CrAlGa3 in R-3m, No. 166 by SevenNet-0 (machine-learned potential) (remark: doubtful: the cell and its end members may not have kept one structure) => mixing energy relative to CrGa4 and CrAl4 in the Im-3m structure -7.374 meV per atom